First-principles data

| crystal | space group | case | functional | result |
|---|---|---|---|---|
| Ag2HgSnS2Se2 | Fmm2 | - | DFT-r2SCAN | unit-cell edge length a 8.228 Å; length of lattice vector b 8.461 Å; unit-cell edge length c 12.13 Å |
| RbAgI2 | I-4m2 | Br substituting for I, 1 in 18 | DFT-HSE06 | unit-cell edge length a 4.564 Å; unit-cell edge length c 15.29 Å; average distance from the impurity site to the 2 nearest atoms 2.772 Å; per-atom volume change ΔV/V0 -0.895 % |